First-principles data

With optB86b-vdW, we obtain for alpha-TeO2 (P41212) (-3% biaxial strain in the (110) plane, other dimensions held) a calculated bandgap energy of 2.88 eV. Experiment gives unstrained TeO2 (α, P41212) an optical gap of 3.75 eV.
With SevenNet-0 (machine-learned potential), we obtain for orthorhombic TiGaSi (#63) ((001) in-plane biaxial strain of -1.2%) an E<sub>strain</sub> of 1.622 meV/atom and an average in-plane stress (tensile positive) of -1.464 GPa.